Simulation summary

| compound | system | method | remark | result |
|---|---|---|---|---|
| neutral K atom interacting with a neutral Ta atom in vacuum | lowest state found, head-on (180° c.m. scattering), c.m. energies | scalar-relativistic LDA | not checked against measurements | minimum internuclear distance at a collision energy of 300 eV 0.835 Å; minimum internuclear distance at a collision energy of 1000 eV 0.601 Å; minimum internuclear distance at a collision energy of 3000 eV 0.4274 Å |
| an isolated pair of neutral W and Pt atoms | lowest electronic state found, head-on collision, by centre-of-mass energy | scalar-relativistic Hartree-Fock | not checked against measurements; lacks spin-orbit coupling, which matters here | minimum internuclear distance at a collision energy of 1 eV 2.120 Å; minimum internuclear distance at a collision energy of 3 eV 1.950 Å; minimum internuclear distance at a collision energy of 10 eV 1.717 Å; minimum internuclear distance at a collision energy of 30 eV 1.484 Å; minimum internuclear distance at a collision energy of 100 eV 1.227 Å |
| neutral Co atom interacting with a neutral Pd atom in vacuum | lowest state found, head-on (180° c.m. scattering), c.m. energies | scalar-relativistic CCSD(T) | not checked against measurements; less sure, as one determinant describes the pair poorly | minimum internuclear distance at a collision energy of 1 eV 1.786 Å; minimum internuclear distance at a collision energy of 3 eV 1.681 Å; minimum internuclear distance at a collision energy of 10 eV 1.500 Å |
| neutral S atom interacting with a neutral Hf atom in vacuum | lowest state found, head-on (180° c.m. scattering), c.m. energies | scalar-relativistic CCSD(T) | not checked against measurements; lacks spin-orbit coupling, which matters here; less sure, as one determinant describes the pair poorly | minimum internuclear distance at a collision energy of 100 eV 1.046 Å |
| neutral C atom interacting with a neutral Ni atom in vacuum | lowest state found, head-on (180° c.m. scattering), c.m. energies | scalar-relativistic MP2 | not checked against measurements | minimum internuclear distance at a collision energy of 30 eV 0.881 Å; minimum internuclear distance at a collision energy of 100 eV 0.689 Å; minimum internuclear distance at a collision energy of 300 eV 0.524 Å; minimum internuclear distance at a collision energy of 1000 eV 0.342 Å; minimum internuclear distance at a collision energy of 3000 eV 0.2119 Å |
| neutral Cl atom interacting with a neutral Tc atom in vacuum | lowest state found, head-on (180° c.m. scattering), c.m. energies | scalar-relativistic ωB97M-V | not checked against measurements | minimum internuclear distance at a collision energy of 1 eV 1.703 Å; minimum internuclear distance at a collision energy of 3 eV 1.638 Å; minimum internuclear distance at a collision energy of 10 eV 1.494 Å; minimum internuclear distance at a collision energy of 30 eV 1.280 Å; minimum internuclear distance at a collision energy of 100 eV 1.020 Å; minimum internuclear distance at a collision energy of 300 eV 0.794 Å |
| neutral Mg atom interacting with a neutral Pb atom in vacuum | lowest state found, head-on (180° c.m. scattering), c.m. energies | scalar-relativistic CCSD(T) | not checked against measurements; a point of its curve is missing | minimum internuclear distance at a collision energy of 1000 eV 0.567 Å |
| neutral C atom interacting with a neutral Y atom in vacuum | lowest state found, head-on (180° c.m. scattering), c.m. energies | scalar-relativistic PBE0 | not checked against measurements | minimum internuclear distance at a collision energy of 1 eV 1.417 Å; minimum internuclear distance at a collision energy of 3 eV 1.353 Å; minimum internuclear distance at a collision energy of 10 eV 1.215 Å; minimum internuclear distance at a collision energy of 30 eV 1.039 Å; minimum internuclear distance at a collision energy of 100 eV 0.817 Å; minimum internuclear distance at a collision energy of 300 eV 0.603 Å |
| neutral Br atom interacting with a neutral Sn atom in vacuum | lowest state found, head-on (180° c.m. scattering), c.m. energies | scalar-relativistic Hartree-Fock | not checked against measurements | minimum internuclear distance at a collision energy of 1 eV 1.995 Å; minimum internuclear distance at a collision energy of 3 eV 1.901 Å; minimum internuclear distance at a collision energy of 10 eV 1.714 Å; minimum internuclear distance at a collision energy of 30 eV 1.474 Å; minimum internuclear distance at a collision energy of 100 eV 1.173 Å; minimum internuclear distance at a collision energy of 300 eV 0.920 Å |
| neutral S atom interacting with a neutral Br atom in vacuum | lowest state found, head-on (180° c.m. scattering), c.m. energies | scalar-relativistic MP2 | not checked against measurements | minimum internuclear distance at a collision energy of 1000 eV 0.520 Å |
| neutral Sr atom interacting with a neutral Cs atom in vacuum | lowest state found, head-on (180° c.m. scattering), c.m. energies | scalar-relativistic ωB97M-V | not checked against measurements | minimum internuclear distance at a collision energy of 1 eV 3.249 Å; minimum internuclear distance at a collision energy of 3 eV 2.559 Å; minimum internuclear distance at a collision energy of 10 eV 2.067 Å; minimum internuclear distance at a collision energy of 30 eV 1.683 Å; minimum internuclear distance at a collision energy of 100 eV 1.299 Å; minimum internuclear distance at a collision energy of 300 eV 0.979 Å |
| an isolated pair of neutral Ti and Cr atoms | lowest electronic state found, head-on collision, by centre-of-mass energy | scalar-relativistic LDA | not checked against measurements | minimum internuclear distance at a collision energy of 1000 eV 0.4986 Å; minimum internuclear distance at a collision energy of 3000 eV 0.3338 Å |
| neutral Nb atom interacting with a neutral Hg atom in vacuum | lowest state found, head-on (180° c.m. scattering), c.m. energies | scalar-relativistic LDA | not checked against measurements | minimum internuclear distance at a collision energy of 1000 eV 0.734 Å; minimum internuclear distance at a collision energy of 3000 eV 0.535 Å |
| neutral C atom interacting with a neutral Sc atom in vacuum | lowest state found, head-on (180° c.m. scattering), c.m. energies | scalar-relativistic PBE0 | not checked against measurements | minimum internuclear distance at a collision energy of 1000 eV 0.3237 Å; minimum internuclear distance at a collision energy of 3000 eV 0.1955 Å |
| neutral Pd atom interacting with a neutral Ba atom in vacuum | lowest state found, head-on (180° c.m. scattering), c.m. energies | scalar-relativistic MP2 | not checked against measurements; less sure, as one determinant describes the pair poorly | minimum internuclear distance at a collision energy of 1000 eV 0.725 Å |
| neutral Ni atom interacting with a neutral Zn atom in vacuum | lowest state found, head-on (180° c.m. scattering), c.m. energies | scalar-relativistic PBE0 | not checked against measurements | minimum internuclear distance at a collision energy of 1 eV 1.840 Å; minimum internuclear distance at a collision energy of 3 eV 1.691 Å; minimum internuclear distance at a collision energy of 10 eV 1.461 Å; minimum internuclear distance at a collision energy of 30 eV 1.232 Å; minimum internuclear distance at a collision energy of 100 eV 0.981 Å; minimum internuclear distance at a collision energy of 300 eV 0.762 Å |
| neutral Te atom interacting with a neutral I atom in vacuum | lowest state found, head-on (180° c.m. scattering), c.m. energies | scalar-relativistic CCSD(T) | not checked against measurements | minimum internuclear distance at a collision energy of 1 eV 2.154 Å; minimum internuclear distance at a collision energy of 3 eV 2.056 Å; minimum internuclear distance at a collision energy of 10 eV 1.863 Å; minimum internuclear distance at a collision energy of 30 eV 1.615 Å; minimum internuclear distance at a collision energy of 100 eV 1.297 Å; minimum internuclear distance at a collision energy of 300 eV 1.020 Å |
| neutral Zn atom interacting with a neutral Zr atom in vacuum | lowest state found, head-on (180° c.m. scattering), c.m. energies | scalar-relativistic r2SCAN | not checked against measurements; r2SCAN's free Zr atom has a configuration that isn't the lowest in CCSD(T) | minimum internuclear distance at a collision energy of 1 eV 2.091 Å; minimum internuclear distance at a collision energy of 3 eV 1.903 Å; minimum internuclear distance at a collision energy of 10 eV 1.623 Å; minimum internuclear distance at a collision energy of 30 eV 1.346 Å; minimum internuclear distance at a collision energy of 100 eV 1.057 Å |
| neutral Li atom interacting with a neutral Sr atom in vacuum | lowest state found, head-on (180° c.m. scattering), c.m. energies | scalar-relativistic Hartree-Fock | not checked against measurements | minimum internuclear distance at a collision energy of 1 eV 2.533 Å; minimum internuclear distance at a collision energy of 3 eV 1.948 Å; minimum internuclear distance at a collision energy of 10 eV 1.414 Å; minimum internuclear distance at a collision energy of 30 eV 1.071 Å; minimum internuclear distance at a collision energy of 100 eV 0.734 Å; minimum internuclear distance at a collision energy of 300 eV 0.501 Å |
| neutral Cl atom interacting with a neutral Ir atom in vacuum | lowest state found, head-on (180° c.m. scattering), c.m. energies | scalar-relativistic r2SCAN | not checked against measurements | minimum internuclear distance at a collision energy of 300 eV 0.832 Å; minimum internuclear distance at a collision energy of 1000 eV 0.599 Å; minimum internuclear distance at a collision energy of 3000 eV 0.423 Å |
| neutral Rh atom interacting with a neutral Ag atom in vacuum | lowest state found, head-on (180° c.m. scattering), c.m. energies | scalar-relativistic CCSD(T) | not checked against measurements | minimum internuclear distance at a collision energy of 1 eV 1.995 Å; minimum internuclear distance at a collision energy of 3 eV 1.886 Å; minimum internuclear distance at a collision energy of 10 eV 1.680 Å; minimum internuclear distance at a collision energy of 30 eV 1.446 Å; minimum internuclear distance at a collision energy of 100 eV 1.176 Å; minimum internuclear distance at a collision energy of 300 eV 0.929 Å |
| neutral Y atom interacting with a neutral Ta atom in vacuum | lowest state found, head-on (180° c.m. scattering), c.m. energies | scalar-relativistic MP2 | not checked against measurements | minimum internuclear distance at a collision energy of 300 eV 0.935 Å; minimum internuclear distance at a collision energy of 1000 eV 0.695 Å; minimum internuclear distance at a collision energy of 3000 eV 0.514 Å |
| neutral F atom interacting with a neutral Se atom in vacuum | lowest state found, head-on (180° c.m. scattering), c.m. energies | scalar-relativistic CCSD(T) | not checked against measurements | minimum internuclear distance at a collision energy of 1 eV 1.358 Å; minimum internuclear distance at a collision energy of 3 eV 1.306 Å; minimum internuclear distance at a collision energy of 10 eV 1.193 Å; minimum internuclear distance at a collision energy of 30 eV 1.041 Å; minimum internuclear distance at a collision energy of 100 eV 0.841 Å; minimum internuclear distance at a collision energy of 300 eV 0.636 Å |
| neutral Mn atom interacting with a neutral Rb atom in vacuum | lowest state found, head-on (180° c.m. scattering), c.m. energies | scalar-relativistic Hartree-Fock | not checked against measurements | minimum internuclear distance at a collision energy of 1 eV 2.942 Å; minimum internuclear distance at a collision energy of 3 eV 2.361 Å; minimum internuclear distance at a collision energy of 10 eV 1.797 Å; minimum internuclear distance at a collision energy of 30 eV 1.394 Å; minimum internuclear distance at a collision energy of 100 eV 1.058 Å; minimum internuclear distance at a collision energy of 300 eV 0.811 Å |
| neutral H atom interacting with a neutral K atom in vacuum | lowest state found, head-on (180° c.m. scattering), c.m. energies | scalar-relativistic Hartree-Fock | not checked against measurements | minimum internuclear distance at a collision energy of 1000 eV 0.1304 Å; minimum internuclear distance at a collision energy of 3000 eV 0.0615 Å |
| an isolated pair of neutral Al and Mo atoms | lowest electronic state found, head-on collision, by centre-of-mass energy | scalar-relativistic MP2 | not checked against measurements | minimum internuclear distance at a collision energy of 1000 eV 0.511 Å; minimum internuclear distance at a collision energy of 3000 eV 0.3394 Å |
| neutral Na atom interacting with a neutral Mn atom in vacuum | lowest state found, head-on (180° c.m. scattering), c.m. energies | scalar-relativistic ωB97M-V | not checked against measurements | minimum internuclear distance at a collision energy of 1 eV 2.278 Å; minimum internuclear distance at a collision energy of 3 eV 1.833 Å; minimum internuclear distance at a collision energy of 10 eV 1.436 Å; minimum internuclear distance at a collision energy of 30 eV 1.148 Å; minimum internuclear distance at a collision energy of 100 eV 0.862 Å; minimum internuclear distance at a collision energy of 300 eV 0.612 Å |
| an isolated pair of neutral Se and Ta atoms | lowest electronic state found, head-on collision, by centre-of-mass energy | scalar-relativistic ωB97M-V | not checked against measurements; lacks spin-orbit coupling, which matters here | minimum internuclear distance at a collision energy of 1 eV 1.778 Å; minimum internuclear distance at a collision energy of 3 eV 1.724 Å; minimum internuclear distance at a collision energy of 10 eV 1.600 Å; minimum internuclear distance at a collision energy of 30 eV 1.414 Å; minimum internuclear distance at a collision energy of 100 eV 1.149 Å; minimum internuclear distance at a collision energy of 300 eV 0.905 Å |
| an isolated pair of neutral Zn and W atoms | lowest electronic state found, head-on collision, by centre-of-mass energy | scalar-relativistic CCSD(T) | not checked against measurements; lacks spin-orbit coupling, which matters here; less sure, as one determinant describes the pair poorly | minimum internuclear distance at a collision energy of 10 eV 1.655 Å |
| neutral H atom interacting with a neutral Co atom in vacuum | lowest state found, head-on (180° c.m. scattering), c.m. energies | scalar-relativistic MP2 | not checked against measurements; less sure, as one determinant describes the pair poorly | minimum internuclear distance at a collision energy of 1 eV 1.027 Å |
| neutral Tc atom interacting with a neutral Te atom in vacuum | lowest state found, head-on (180° c.m. scattering), c.m. energies | scalar-relativistic MP2 | not checked against measurements | minimum internuclear distance at a collision energy of 1000 eV 0.710 Å; minimum internuclear distance at a collision energy of 3000 eV 0.510 Å |
| neutral Li atom interacting with a neutral Ir atom in vacuum | lowest state found, head-on (180° c.m. scattering), c.m. energies | scalar-relativistic CCSD(T) | not checked against measurements; lacks spin-orbit coupling, which matters here | minimum internuclear distance at a collision energy of 1 eV 1.556 Å; minimum internuclear distance at a collision energy of 3 eV 1.424 Å; minimum internuclear distance at a collision energy of 10 eV 1.196 Å; minimum internuclear distance at a collision energy of 30 eV 0.970 Å; minimum internuclear distance at a collision energy of 100 eV 0.735 Å |